{"compound": "clean TiN(100) vs. a-SiO2 with 4.1 OH/nm²", "system": "initial uptake of (benzene)(1,3-cyclohexadiene)ruthenium after the inhibitor butanethiol (100 Pa; a layer with a one-molecule gap in each cell wherever it stays), precursor pressure of 10 Pa", "method": "transition-state theory on r2SCAN+rVV10 (no better than guessing on published processes)", "remark": "this method missed its lab check on sticking probabilities; first steps on ideal surfaces, not a film's selectivity; one patch of a glass that a learned potential made; the limits are for a further step that takes 1 s or no time; the slab has a lower form; this approach missed its lab check on selectivity; uptake on SiO2 may be too low; uptake on TiN(100) is rough", "lower limit of lg(r_TiN(100)/r_SiO2) at 150 °C": -45.1, "lower limit of lg(r_TiN(100)/r_SiO2) at 250 °C": -36.4, "lower limit of lg(r_TiN(100)/r_SiO2) at 350 °C": -30.4, "upper limit of the base-10 logarithm of the uptake rate on TiN(100) relative to SiO2 at 150 °C": -42.4, "upper limit of the base-10 logarithm of the uptake rate on TiN(100) relative to SiO2 at 250 °C": -31.6, "upper limit of the base-10 logarithm of the uptake rate on TiN(100) relative to SiO2 at 350 °C": -24.2}